1. the gas-phase silylation SnCl4 + Si2H6 → Sn(SiH3)Cl3 + SiH3Cl: ωB97X-D3(BJ) distance between the Sn and Cl atoms of the reacting bond in the first reactant 2.28 Å, Mayer's bond order for the reacting tin-chlorine bond in the first-listed reactant 1.04, atomic charge of Sn in the first reactant from Hirshfeld population analysis 0.56 e, reactive silicon–silicon bond length in the second reactant 2.33 Å, Mayer bond order for the Si-Si bond of the second reactant that undergoes reaction 0.95, Hirshfeld charge of the reacting Si atom in the second reactant 0.2 e
2. gaseous SnCl2(OiPr)⁺, singlet, cation of: dichloro(isopropoxo)tin: ωB97X-D3(BJ) (remark: the ion is at best metastable) central atom–ligand distance d(Sn–Cl) 2.230 Å, internuclear separation R(Sn–O) 1.878 Å, Cl–Sn–Cl angle 117 °, smallest Cl–Sn–O bond angle 115 °, largest Cl–Sn–O bond angle 129 °
3. the gas-phase protolysis SnCl4 + CH3OH → Sn(CH3O)Cl3 + HCl: ωB97X-D3(BJ) distance between the Sn and Cl atoms of the reacting bond in the first reactant 2.28 Å, Mayer's bond order for the reacting tin-chlorine bond in the first-listed reactant 1.04, atomic charge of Sn in the first reactant from Hirshfeld population analysis 0.56 e, separation between the H and O atoms of the second reactant's reacting bond 0.96 Å, Mayer bond index for the H-O bond that reacts in the second reactant 0.98
4. gaseous SnCl3Br: PBE0-D3(BJ) Sn-Cl bond distance, center to ligand 2.294 Å, Sn-Br bond distance, center to ligand 2.433 Å, partial charge on the central Sn from IAO population analysis 1.24 e, q_Bader(Sn), central atom 2.00 e
5. formation of SnCl and SiH3Cl from SnCl2 and SiH3 via gas-phase abstraction: ωB97X-D3(BJ) distance between the Sn and Cl atoms of the reacting bond in the first reactant 2.35 Å, Mayer's bond order for the reacting tin-chlorine bond in the first-listed reactant 1.01, atomic charge of Sn in the first reactant from Hirshfeld population analysis 0.49 e
6. silyl-transfer reaction SnCl2 + Si2H6 → Sn(SiH3)Cl + SiH3Cl in the gas phase: ωB97X-D3(BJ) distance between the Sn and Cl atoms of the reacting bond in the first reactant 2.35 Å, Mayer's bond order for the reacting tin-chlorine bond in the first-listed reactant 1.01, atomic charge of Sn in the first reactant from Hirshfeld population analysis 0.49 e, reactive silicon–silicon bond length in the second reactant 2.33 Å, Mayer bond order for the Si-Si bond of the second reactant that undergoes reaction 0.95, Hirshfeld charge of the reacting Si atom in the second reactant 0.2 e
7. pre-reaction complex for the gas-phase abstraction reaction SnCl4 + SiH3 → SnCl3 + SiH3Cl, doublet: ωB97X-D3(BJ) Sn-Cl bond length (bond that breaks during the reaction) 2.32 Å, Mayer bond index of the Sn-Cl bond that the reaction cleaves 0.95, Si-Cl bond distance (bond that forms during the reaction) 3.30 Å, Si-Cl Mayer bond order (bond formed by the reaction) 0.07
8. gaseous SnClBr⁺, doublet, cation of: bromochlorotin: ωB97X-D3(BJ) internuclear separation R(Sn–Cl) 2.255 Å, internuclear separation R(Sn–Br) 2.402 Å, Br–Sn–Cl angle 120 °